TiZrBa2O6 in Fm-3m, No. 225 | DFT (r2SCAN) | lattice parameter a 8.190 Å | mass per unit volume 6.162 g/cm^3 | average nearest-neighbor distance ⟨dNN⟩ 2.181 Å
HgMg3O4 in C2/m, No. 12 | DFT (r2SCAN) | mass per unit volume 6.563 g/cm^3 | average nearest-neighbor distance ⟨dNN⟩ 2.106 Å | lattice parameter a 10.37 Å | b 3.089 Å | length of lattice vector c 5.433 Å | conventional-cell β 101.1 deg